With DFT-PBEsol, we obtain for La4O12Ti3 [R-3, rhombohedral] a net magnetic moment μ of 0.0 μB/atom. Calculations on CaLa2S4 [I-42d, tetragonal] with DFT-r2SCAN yield a net magnetic moment μ of 0.0 μB/atom. Calculations on Sc2Ni2Tl [Cmmm] with DFT-r2SCAN yield a net magnetic moment μ of 0.0 μB/atom. Calculations on Ba3Ga2Sb4 [Pnma] with HSEsol yield a net magnetic moment μ of 0.0 μB/atom. With DFT-r2SCAN, we obtain for CaGe6N8 [Imm2, orthorhombic] a net magnetic moment μ of 0.0 μB/atom. Calculations on InTa3N4 [Pm-3m] with DFT-PBEsol yield a net magnetic moment μ of 0.0 μB/atom. With DFT-HSE06, we obtain for BiMg2InN4 [Pmn21] a net magnetic moment μ of 0.0 μB/atom. With r2SCAN+rVV10, we obtain for NbNi8 [I4/mmm, tetragonal] a net magnetic moment μ of 0.3 μB/atom.